Simulation summary

isolated neutral Si–Sb atom pair, lowest electronic state found, head-on collision, by centre-of-mass energy | scalar-relativistic PBE0 (remark: not checked against measurements) | distance of closest approach (at 1000 eV) 0.553 Å